Simulation summary

crystal; space group; case; method; remark; result
SrRh2Ga2; I4/mmm, No. 139; neutral N at an interstitial site, calculated in a cell of 25 atoms; DFT-PBEsol; -; electronic density of states near the Fermi level (within about 0.4 eV) 0.258 states/eV per atom
Y8SiSe3S4; R-3m, No. 166; I atom occupying a Se lattice site, 1 out of 6; r²SCAN+SOC; -; electronic density of states near the Fermi level (within about 0.4 eV) 0.360 states/eV per atom
MoPt6Ni5; Cmmm, No. 65; neutral Pt-site vacancy (next to 2 Mo, 6 Ni and 4 Pt), calculated in a cell of 36 atoms; r²SCAN+rVV10; -; "electronic density of states near the Fermi level (within about 0.4 eV) 0.900 states/eV per atom; spin polarization P close to the Fermi level -39.14 %; total spin moment ms of the cell 12.1 μB; maximum site-projected spin moment 0.911 μB"
Co2HfCSi; Cmcm, No. 63; -; hybrid DFT (HSE06); -; electronic density of states near the Fermi level (within about 0.4 eV) 0.525 states/eV per atom
TaPd6Zn; P4/mmm; -; hybrid DFT (HSE06); -; electronic density of states near the Fermi level (within about 0.4 eV) 0.249 states/eV per atom
BaYCuNiO5; P4mm; neutral O interstitial, 36-atom cell; DFT-PBEsol; -; electronic density of states near the Fermi level (within about 0.4 eV) 0.373 states/eV per atom
MnIn2SnO6; R-3; neutral In vacancy, 30-atom cell; hybrid DFT (HSE06); not the ground state; "electronic density of states near the Fermi level (within about 0.4 eV) 0.000 states/eV per atom; total spin moment ms of the cell 12 μB; maximum site-projected spin moment 4.521 μB"
Ru3CuAl4; P4/mmm, No. 123; Zn atom occupying an Al lattice site, doped with 25% zinc; DFT (LDA); -; electronic density of states near the Fermi level (within about 0.4 eV) 0.596 states/eV per atom
PdAl2; Fm-3m; Ag substituting for Pd, 1 in 8; TM; -; electronic density of states near the Fermi level (within about 0.4 eV) 0.392 states/eV per atom
BeNi2Si; P4/mmm, No. 123; neutral Si-site vacancy, calculated in a cell of 32 atoms; r²SCAN+rVV10; -; electronic density of states near the Fermi level (within about 0.4 eV) 0.476 states/eV per atom
Li2HgHF6; C2/m; neutral F vacancy (next to 1 Hg and 2 Li), 30-atom cell; hybrid DFT (HSE06); -; electronic density of states near the Fermi level (within about 0.4 eV) 0.153 states/eV per atom
NbMo2N3; P6322, No. 182; -; hybrid DFT (HSE06); -; electronic density of states near the Fermi level (within about 0.4 eV) 0.368 states/eV per atom
cubic perovskite BaNbO3; Pm-3m; -; PBEsol+SOC; -; electronic density of states near the Fermi level (within about 0.4 eV) 0.249 states/eV per atom
SrRhIrGe2; I-4m2, No. 119; neutral Ge antisite on the Rh site, calculated in a cell of 25 atoms; hybrid DFT (HSE06); -; electronic density of states near the Fermi level (within about 0.4 eV) 0.293 states/eV per atom
Sr2PtNi3Sb4; P-4m2; neutral Sb-on-Ni antisite (5-fold site), 30-atom cell; DFT (r2SCAN); -; electronic density of states near the Fermi level (within about 0.4 eV) 0.443 states/eV per atom
Mg2ScGe; P4/mmm; neutral Sc vacancy, 32-atom cell; DFT (r2SCAN); -; electronic density of states near the Fermi level (within about 0.4 eV) 0.304 states/eV per atom
BaMn3O6; C2/m, No. 12; N atom occupying an O lattice site (site 6 of 7), 1 out of 24; hybrid DFT (HSE06); "not the ground state; doubtful: the cell isn't fully relaxed"; "electronic density of states near the Fermi level (within about 0.4 eV) 0.004 states/eV per atom; total spin moment ms of the cell 43 μB; maximum site-projected spin moment 3.487 μB"
ScZnGaAl; Pmmm, No. 47; -; r²SCAN+D3(BJ)-ATM+SOC; -; electronic density of states near the Fermi level (within about 0.4 eV) 0.292 states/eV per atom
ScPt9Sn2; P4/mmm; Ge substituting for Sn, 1 in 4; hybrid DFT (HSE06); -; electronic density of states near the Fermi level (within about 0.4 eV) 0.362 states/eV per atom
V3Rh5; Amm2; -; DFT-PBEsol; -; "electronic density of states near the Fermi level (within about 0.4 eV) 0.999 states/eV per atom; G_VRH 124.7 GPa; Young's modulus (Voigt–Reuss–Hill average) 324.0 GPa; Hill-averaged Poisson ratio 0.299; longitudinal sound speed in the polycrystalline material 6.443 km/s; transverse elastic wave velocity in the polycrystal 3.448 km/s"
WMo2Ge3Si3; Cm, No. 8; neutral Mo-site vacancy (next to 6 Ge and 4 Si), calculated in a cell of 27 atoms; DFT (r2SCAN); -; electronic density of states near the Fermi level (within about 0.4 eV) 0.162 states/eV per atom
MgPd5Ga; P4/mmm, No. 123; neutral Pd-site vacancy (11-fold site), calculated in a cell of 28 atoms; mBEEF; -; electronic density of states near the Fermi level (within about 0.4 eV) 0.598 states/eV per atom
Pt3S3TeSe2; Cm; -; r²SCAN+D3(BJ); -; "electronic density of states near the Fermi level (within about 0.4 eV) 0.163 states/eV per atom; G_VRH 32.02 GPa; Young's modulus (Voigt–Reuss–Hill average) 78.14 GPa; formation energy referenced to the Cm phases of PtSSe and PtSTe -0.331 meV atom⁻¹; Hill-averaged Poisson ratio 0.220; longitudinal sound speed in the polycrystalline material 3.229 km/s"
Ga2AlN2P; P63mc; -; WC; -; electronic density of states near the Fermi level (within about 0.4 eV) 0.053 states/eV per atom
SrLaRu2Ge2; P4mm; -; v2-sregTM; -; electronic density of states near the Fermi level (within about 0.4 eV) 0.648 states/eV per atom
TiCr2; Fd-3m, No. 227; Mn atom occupying a Ti lattice site, 1 out of 8; DFT-PBEsol; -; "electronic density of states near the Fermi level (within about 0.4 eV) 0.787 states/eV per atom; spin polarization P close to the Fermi level 14.16 %; total spin moment ms of the cell 1.342 μB; maximum site-projected spin moment 2.011 μB"
YFeIn5; P4/mmm, No. 123; neutral B at an interstitial site, calculated in a cell of 28 atoms; DFT-PBEsol; -; "electronic density of states near the Fermi level (within about 0.4 eV) 0.466 states/eV per atom; spin polarization P close to the Fermi level -5.99 %; total spin moment ms of the cell 0.211 μB; maximum site-projected spin moment 1.690 μB"
NiGeP3; Cc, No. 9; neutral Ni-site vacancy, calculated in a cell of 30 atoms; r²SCAN+rVV10; -; electronic density of states near the Fermi level (within about 0.4 eV) 0.264 states/eV per atom
IrPt4Ni7; P-3m1, No. 164; Pd atom occupying a Ni lattice site (site 1 of 4), doped with 14.3% palladium; DFT-PBEsol; -; "electronic density of states near the Fermi level (within about 0.4 eV) 1.486 states/eV per atom; spin polarization P close to the Fermi level -35.19 %; total spin moment ms of the cell 4.625 μB; maximum site-projected spin moment 0.802 μB"
TiAs(0 0 1) surface; P213, No. 198; 12.5 Å thin film; r²SCAN-L; -; electronic density of states near the Fermi level (within about 0.4 eV) 0.603 states/eV per atom
Hf2Si; I4/mcm, No. 140; Ta atom occupying a Hf lattice site, 1 out of 16; HSE12s; -; electronic density of states near the Fermi level (within about 0.4 eV) 0.309 states/eV per atom
ScPd5Sb; P4/mmm, No. 123; -; AM05; -; electronic density of states near the Fermi level (within about 0.4 eV) 0.242 states/eV per atom